According to r²SCAN+rVV10, Cs4Ca3Cl10 (I4/mmm) has a minimum calcium–chlorine bond distance d_min of 2.68 Å and a minimum cesium–chlorine bond distance d_min of 3.41 Å. At the r2SCAN meta-GGA level, La2PdZn4Ge3 (P-4m2) shows a minimum zinc–germanium bond distance d_min of 2.48 Å, a minimum palladium–zinc bond distance d_min of 2.53 Å and a minimum lanthanum–germanium bond distance d_min of 3.27 Å.